crystal; symmetry; system; functional; result
RbNiBr3; P63/mmc; (21-30) surface, ending in half a plane of Br over Br (out of RbBr), Rb (out of RbBr), half a plane of Br, 2 Ni, 2 Br, RbBr, RbBr, 2 Br and 2 Ni, from the bulk band edges; hybrid DFT (HSE06); electron affinity (EA) 3.46 eV
ZrCuGa; P63/mmc, no. 194; (10-12) face, CuGa-terminated, with 2 Zr beneath; DFT (r2SCAN); specific surface energy 1.55 J m-2
Mo3S3I; R-3; (10-11) surface, ending in S over I; DFT (r2SCAN); displacement of surface sulfur atoms away from the middle of the slab 0.07 angstrom
RbSbO2; C2/c; (11-1) surface, ending in O over Sb, from the bulk band edges; hybrid DFT (HSE06); ionization energy 5.52 eV